Computed values

| crystal | symmetry | theory | Re εr at 633 nm wavelength | ε″(633 nm) |
|---|---|---|---|---|
| Ca3La3YS8 | R-3m | r²SCAN+rVV10 | 3.5 | 1.2 |
| Ta4CoP (tantalum cobalt phosphide) | I422 | r2SCAN | 3.7 | 23 |
| intermetallic SrMgAl | Pnma | r2SCAN | -11 | 18 |
| intermetallic Y2MgRh4Sn3 | P-4m2 | r2SCAN | -1.2 | 16 |
| Ba4Pd3Si (barium palladium silicide) | Pmm2 | r2SCAN | 5.6 | 12 |
| GaIn2RhSc3Ge2 | Amm2 | r2SCAN | 11 | 19 |
| intermetallic Pd7Zn3 | C2/m | r2SCAN | -8.7 | 22 |
| BaPdIn2Si (barium palladium indium silicide) | I4mm | r2SCAN | 2.2 | 22 |
| intermetallic NbPd6Sn | P4/mmm | r2SCAN | 4.2 | 35 |
| intermetallic BaPt2In | R-3m | r2SCAN | -4.1 | 9.3 |
| intermetallic MgNi4Al3 | P4/mmm | r2SCAN | -1.2 | 8.5 |
| intermetallic VRu6Ga5 | Immm | r2SCAN | 6.3 | 21 |
| AlY4Se2S | P2/m | r2SCAN | -0.15 | 9.4 |
| NiRhZn | P-3m1 | r2SCAN | -5.7 | 29 |
| intermetallic Hf2Ga3 | P4/m | r2SCAN | 5.8 | 22 |
| Er7Ni2Te2 (erbium nickel telluride) | Imm2 | r2SCAN | 0.71 | 13 |
| intermetallic ScMg3 | P6_3/mmc | r2SCAN | -10 | 15 |
| intermetallic ErV6Sn6 | P6/mmm | r2SCAN | 2.7 | 16 |
| intermetallic SrAg2Al | R-3m | r2SCAN | -7.6 | 4.7 |
| intermetallic ZnIn5Ga4 | C2/m | r2SCAN | -48 | 19 |
| Ti3PtC2 | P63/mmc | r2SCAN | 2.0 | 25 |
| Mg5Ag4 | P63/mcm | r2SCAN | -26 | 15 |
| C15 HfW2 | Fd-3m | r2SCAN | 10 | 35 |
| intermetallic Pd2Au2In3 | Cmmm | r2SCAN | -13 | 12 |
| intermetallic La5Rh2Pt2 | Cmce | r2SCAN | -2.7 | 17 |
| Ca3Cu2Zn2Si4 (calcium copper zinc silicide) | Immm | r2SCAN | 0.86 | 8.9 |
| intermetallic RhIr4 | I4/m | r2SCAN | -25 | 38 |
| ordered Hf1.5Ti0.5SnC | P3m1 | r2SCAN | 4.3 | 16 |
| ScPt2Si2 | P4/nmm | r2SCAN | 4.1 | 17 |
| SrNbNiAs2 (strontium niobium nickel arsenide) | I-4m2 | r2SCAN | 12 | 12 |
| intermetallic YPdSn3 | I4mm | r2SCAN | -2.3 | 32 |
| intermetallic ZrRhCu4 | F-43m | r2SCAN | 9.3 | 24 |